First-principles data

Within r2SCAN meta-GGA, W2MoN5 (P3, #143) is found to have a density of 8.42 g/cm³, a cohesive energy Ec of 6.13 eV atom⁻¹ and an electronic DOS g(EF) of 0.02 per eV per atom.
tetragonal LiMnO2 (I41/amd) was studied in r2SCAN+U, where its decomposition energy (negative if stable) equals 17 meV per atom.